Computed values

| crystal | symmetry | case | theory | result |
|---|---|---|---|---|
| hexagonal MgAuSb | P6_3mc, No. 186 | - | MACE-MPA-0 (machine-learned potential) | isotropic shear modulus μ (Hill approximation) 10.17 GPa; E_Hill 28.58 GPa; second-order elastic constant C11 73.73 GPa; second-order elastic constant C12 55.48 GPa; second-order elastic constant C13 31.60 GPa; second-order elastic constant C33 70.33 GPa |
| rhombohedral TaWTi3C5 | R3m, No. 160 | - | PET-MAD-S 1.6 (machine-learned potential) | isotropic shear modulus μ (Hill approximation) 164.2 GPa; E_Hill 402.4 GPa; second-order elastic constant C11 454.4 GPa; second-order elastic constant C12 122.0 GPa; second-order elastic constant C13 156.4 GPa; second-order elastic constant C33 421.7 GPa |
| Pt2Ni3Pb4 | P3m1 | on the lattice of Pt2Ni3Sn4 | MACE-MPA-0 (machine-learned potential) | isotropic shear modulus μ (Hill approximation) 42.28 GPa; E_Hill 116.2 GPa; second-order elastic constant C11 204.2 GPa; second-order elastic constant C12 147.9 GPa; second-order elastic constant C13 114.3 GPa; second-order elastic constant C33 225.5 GPa |
| L21 ZrPd2In | - | - | SevenNet-l3i5 (machine-learned potential) | isotropic shear modulus μ (Hill approximation) 26.85 GPa; E_Hill 75.81 GPa; second-order elastic constant C11 159.3 GPa; second-order elastic constant C12 135.7 GPa; second-order elastic constant C44 46.15 GPa; Poisson's ratio from the Hill-averaged bulk and shear moduli 0.412 |
| tetragonal Ti2TaOs | P4/mmm, No. 123 | - | MACE-MPA-0 (machine-learned potential) | isotropic shear modulus μ (Hill approximation) 71.23 GPa; E_Hill 189.7 GPa; second-order elastic constant C11 284.8 GPa; second-order elastic constant C12 139.5 GPa; second-order elastic constant C13 136.5 GPa; second-order elastic constant C33 291.7 GPa |
| Ti3AlN2 MAX phase | - | - | SevenNet-l3i5 (machine-learned potential) | isotropic shear modulus μ (Hill approximation) 97.66 GPa; E_Hill 250.9 GPa; second-order elastic constant C11 334.5 GPa; second-order elastic constant C12 139.5 GPa; second-order elastic constant C13 112.9 GPa; second-order elastic constant C33 346.4 GPa |
| tetragonal Fe2CrCSn | P4/mmm, No. 123 | - | MACE-MPA-0 (machine-learned potential) | isotropic shear modulus μ (Hill approximation) 86.25 GPa; E_Hill 218.6 GPa; second-order elastic constant C11 320.8 GPa; second-order elastic constant C12 115.2 GPa; second-order elastic constant C13 71.87 GPa; second-order elastic constant C33 265.0 GPa |
| cubic MgScRhPt | F-43m, No. 216 | - | PET-MAD-S 1.6 (machine-learned potential) | isotropic shear modulus μ (Hill approximation) 42.33 GPa; E_Hill 114.3 GPa; second-order elastic constant C11 152.7 GPa; second-order elastic constant C12 113.8 GPa; second-order elastic constant C44 70.75 GPa; Poisson's ratio from the Hill-averaged bulk and shear moduli 0.350 |